Relaxed structures from a DFT study of the reaction N-H* + TiCp(NMe2)3 → N-Ti(C5H5)(NMe2)2* + HNMe2 (first ligand exchange) on β-Si3N4(0001) with 6.0 NH2 and 6.0 NH per nm²

They can include metastable forms, forms that only their symmetry keeps from distorting, and reference structures, such as a clean host or a free molecule. Many lattices were held, and may come from another functional. Learned potentials proposed many of the starting structures, and made any amorphous part.

A slab (9 C, 61 H, 71 N, 45 Si and 1 Ti atoms), relaxed in r2SCAN+rVV10 with the first 60 atoms held:
187
Lattice="13.1581 0 0 -6.5791 11.3953 0 0 0 30" pbc="T T F"
H 10.907 0.976 6
H 6.859 1.361 6
H 1.971 1.461 6
H 4.328 4.775 6
H 0.28 5.159 6
H 8.55 5.26 6
H -2.251 8.573 6
H 6.859 8.958 6
H 1.971 9.058 6
H 4.546 1.866 6.36
H -0.657 2.727 6.36
H 9.269 3.005 6.359
H -2.033 5.664 6.36
H 5.922 6.525 6.36
H 2.689 6.803 6.359
H 4.546 9.463 6.36
H -0.657 10.323 6.36
H -3.89 10.602 6.359
N 8.772 0 7.197
Si 10.487 0.212 7.197
Si 7.731 1.379 7.197
Si 1.52 2.207 7.197
N -0.203 2.392 7.197
N 4.609 2.426 7.197
N 8.752 2.779 7.197
N 2.193 3.798 7.197
Si 3.908 4.011 7.197
Si 1.152 5.177 7.197
Si 8.099 6.006 7.197
N -1.97 6.225 7.197
N 6.376 6.191 7.197
N 2.173 6.577 7.197
N -4.386 7.597 7.197
Si -2.672 7.809 7.197
Si 7.731 8.975 7.197
Si 1.52 9.804 7.197
N -0.203 9.989 7.197
N 4.609 10.023 7.197
N -4.406 10.375 7.197
N 4.386 0 8.649
N 10.985 1.02 8.649
N 1.97 1.372 8.649
N 6.783 1.406 8.649
Si 5.059 1.591 8.649
Si -1.152 2.42 8.649
Si 9.251 3.586 8.649
N -2.193 3.799 8.649
N 4.406 4.818 8.649
N 0.203 5.205 8.649
N 8.549 5.171 8.649
Si -1.52 5.389 8.649
Si 5.427 6.218 8.649
Si 2.672 7.384 8.649
N 4.386 7.597 8.649
N -2.173 8.617 8.649
N 1.97 8.969 8.649
N 6.782 9.003 8.649
Si 5.059 9.188 8.649
Si -1.152 10.017 8.649
Si -3.908 11.183 8.649
Si 10.494 0.198 10.1
Si 7.74 1.387 10.101
Si 1.507 2.211 10.098
N -0.216 2.393 10.087
N 4.616 2.413 10.089
N 8.761 2.79 10.092
N 2.194 3.802 10.134
Si 3.916 3.998 10.099
Si 1.161 5.196 10.102
Si 8.085 6.006 10.101
N -1.961 6.211 10.093
N 6.36 6.193 10.092
N 2.179 6.601 10.102
N 8.77 7.596 10.132
Si -2.666 7.796 10.098
Si 7.735 8.987 10.102
Si 1.508 9.799 10.125
N -0.217 9.985 10.093
N 4.612 10.005 10.096
N -4.405 10.388 10.091
N 2.195 11.393 10.139
Si 5.072 1.573 11.54
Si -1.159 2.409 11.545
N -2.168 8.597 11.548
Si -1.167 10.005 11.548
Si -3.917 11.197 11.549
N 11.005 0.994 11.552
N 1.952 1.375 11.55
N 6.792 1.424 11.552
Si 9.249 3.6 11.551
N -2.19 3.797 11.639
N 4.421 4.796 11.554
N 0.223 5.23 11.557
N 8.529 5.171 11.554
Si -1.5 5.385 11.553
Si 5.415 6.21 11.551
Si 2.656 7.413 11.57
N 1.933 8.98 11.608
N 6.789 9.023 11.557
Si 5.067 9.182 11.56
N -2.202 11.389 11.623
N 4.379 7.596 11.653
N 4.534 2.417 12.916
N -0.135 2.461 12.91
N 8.766 2.718 12.93
N -2.023 6.246 12.93
N 6.426 6.238 12.928
N 4.538 10.039 12.945
N -0.179 10.059 12.929
N -4.402 10.322 12.936
Si 10.476 0.232 13.018
Si 7.719 1.366 13.016
Si 1.55 2.217 13.009
Si 3.915 4.003 13.006
Si 1.15 5.158 13.021
Si 8.119 6.01 13.014
N 2.187 6.52 12.958
Si -2.682 7.82 13.007
Si 7.725 8.961 13.015
Si 1.501 9.81 13.108
N 8.773 0.008 13.2
N 2.211 3.805 13.191
N -4.387 7.599 13.178
H 4.101 1.785 13.59
H 9.54 2.652 13.595
H -0.462 3.173 13.568
H -2.439 5.615 13.616
H 2.961 6.462 13.619
H 6.093 6.926 13.605
H 4.145 9.405 13.64
H -3.637 10.27 13.61
H -0.562 10.682 13.639
N 11.013 1.181 14.346
H 11.985 1.462 14.306
N 2.093 1.376 14.418
N 6.702 1.352 14.417
H 6.003 2.085 14.44
N 4.468 4.844 14.411
N 0.116 5.056 14.4
H 5.457 5.072 14.39
N 8.669 5.171 14.419
H 1.663 7.987 14.39
N -2.227 8.718 14.406
N 6.713 8.898 14.418
H 1.782 0.421 14.536
H 8.387 4.206 14.528
H -1.233 8.853 14.547
H 6.056 9.659 14.533
H -0.539 5.81 14.559
N 1.813 8.984 14.596
H 10.721 0.97 15.286
H 7.202 1.309 15.295
H 2.007 1.904 15.277
H 4.235 4.362 15.272
H 0.581 4.783 15.256
H 8.593 5.687 15.285
H -2.659 8.38 15.256
H 7.206 8.7 15.28
H 8.974 0.275 15.437
H 2.906 5.904 15.646
H 1.377 6.543 16.285
H 4.994 6.844 16.39
H -0.954 9.924 16.412
H 4.588 10.446 16.412
C 2.516 11.28 16.436
C 2.425 6.342 16.526
Ti 1.935 9.015 16.577
N 3.101 7.56 16.942
C 3.655 10.601 16.939
C 4.487 7.308 17.249
H 7.075 0.202 17.31
H 2.438 5.591 17.337
N 0.22 8.418 17.316
H -1.868 8.669 17.266
C -0.945 9.271 17.289
C 1.503 11.216 17.414
H 5.015 8.231 17.488
H 4.588 6.62 18.105
H -1.013 9.908 18.191
C 3.326 10.114 18.226
H -0.692 6.863 18.414
C 0.158 7.562 18.483
C 1.999 10.49 18.516
H 1.071 6.977 18.599
H 3.962 9.525 18.87
H 0.015 8.144 19.412
H 1.445 10.226 19.407
